{"formula": "trigonal MoWSSe2Te", "sg": "P3m1", "case": "antimony-for-selenium substitution (Sb_Se) (site 2 of 4), 1/12 substitution", "xc": "HSE06+D3(BJ)", "remark": "doubtful: the moment doesn't fit the electron count, so bands are partly filled on this k-mesh", "computed HOMO-LUMO gap [eV]": 0.000, "total magnetization of the cell [μB]": 0.504, "largest single-site spin moment (m_max) [μB]": 0.374}
{"formula": "trigonal ordered HfSe0.5Te1.5", "sg": "P-3m1", "case": "bromine-for-selenium substitution (Br_Se), 1/6 substitution", "xc": "r2SCAN+D3(BJ)", "computed HOMO-LUMO gap [eV]": 0.000}
{"formula": "orthorhombic K3F2Br", "sg": "Immm", "case": "sulfur-for-bromine substitution (S_Br), 1/5 substitution", "xc": "r2SCAN0", "computed HOMO-LUMO gap [eV]": 3.107, "total magnetization of the cell [μB]": 1, "largest single-site spin moment (m_max) [μB]": 0.873}
{"formula": "monoclinic Ga4NAs3", "sg": "Pm", "case": "bismuth-for-arsenic substitution (Bi_As) (site 1 of 3), 1/12 substitution", "xc": "r2SCAN+D4", "computed HOMO-LUMO gap [eV]": 0.000}